Computed values

When a neutral O vacancy in Na5Fe4(AsO4)5(SeO4) (I-4c2) is calculated with r²SCAN+rVV10, the change of the net moment by a vacancy is 0.00 μB. When v_Se^{0} in Ba4Bi2Se (I-42d, No. 122) is calculated with r²SCAN+rVV10, the change of the net moment by a vacancy is 0.00 μB. We ran r2SCAN meta-GGA on v_O^{0} in K5InMo4O16 (C2/c, No. 15) and found that its change of the net moment by a vacancy is 0.00 μB. When v_O^{0} in Ac2CoHfO6 (P2_1/c, No. 14) is calculated with r²SCAN+U, the change of the net moment by a vacancy is 0.00 μB.